1. cubic SnCo4Ti4Sb3 [P-43m]: r²SCAN (remark: the magnetic order is undecided) largest atomic moment 0.16 μB, magnetisation 0.03 T, size of the spin polarisation at Fermi level 20 %, lead of parallel spins over the best other order 0.5 meV per magnetic atom
2. tetragonal TiO5Se [P4/n]: r²SCAN+U+rVV10 net magnetic moment 0.00 μB per atom
3. tetragonal Nb2CoO3 [P4/mmm]: PBEsol formation energy -1.77 eV per atom
4. triclinic Ti23CrO48 [P1]: r²SCAN+U formation energy -3.24 eV per atom
5. monoclinic NbCuF8 [P21/c]: r²SCAN+rVV10 net magnetic moment 0.00 μB per atom
6. orthorhombic Ti2TaB4Bi [Pmmn]: r²SCAN+rVV10 volume 12.4 Å³ per atom
7. tetragonal NiLuB4 [I4/mmm]: r²SCAN bulk modulus 201 GPa
8. monoclinic monocalcium aluminate (CaAl2O4) [P21/m]: r²SCAN+U, scaled to measurement energy of Mn²⁺'s emission from r2SCAN+U 1.81 eV
9. monoclinic RuCd2Cl6 [C2/m]: r²SCAN+rVV10 density 4.32 g/cm³, energy above competing phases 29 meV/atom, cohesive energy 3.06 eV/atom
10. orthorhombic GaIr3As2 [Pnma]: r²SCAN formation energy -0.33 eV per atom
11. triclinic Zn9O9HF [P1]: HSE06+D3 density 5.46 g/cm³
12. hexagonal TaKSe2 [P63/mmc]: r²SCAN+rVV10 density 7.04 g/cm³, cohesive energy 4.77 eV/atom
13. tetragonal SnNiZr10Sb4 [I422]: r²SCAN density 7.59 g/cm³, energy above competing phases 21 meV/atom, cohesive energy 5.39 eV/atom, states at Fermi level 0.68 per eV per atom
14. monoclinic Al4Fe3 [C2/m]: r²SCAN formation energy -0.25 eV per atom
15. cubic Bi5La3O12 [I213]: r²SCAN+U formation energy -2.23 eV per atom
16. Ta7Se2S [Cm]: r²SCAN+rVV10 volume 18.5 Å³ per atom
17. Ti2NbN4 [Cmmm]: PBEsol bulk modulus 219 GPa
18. Cu2BeSiSe2S2 [C2]: HSE06 formation energy -0.65 eV per atom
19. geikielite (magnesium metatitanate): r²SCAN, with faces that a learned potential relaxed and DFT didn't formation energy of a 5 nm particle, from slabs that a learned potential relaxed and DFT didn't -3.127 eV per atom
20. trigonal Tc3CO [P-3m1], (0001) surface: PBEsol work function 6.76 eV
21. rhombohedral DyLiTe2 [R-3m]: r²SCAN+rVV10 formation energy -1.52 eV per atom
22. RbLi2Sc3O6 [P2/m]: G0W0 from r²SCAN computed band gap by G0W0 6.07 eV
23. orthorhombic Sc9Ba17Li9KGe12Si6 [Pmm2]: r²SCAN+rVV10 mean energy of a set of vacancies 1.73 eV
24. tetragonal SnBe3Cd16S20 [I-4], (100) surface: r²SCAN (remark: perhaps lowered by a distortion) surface energy 0.61 J/m²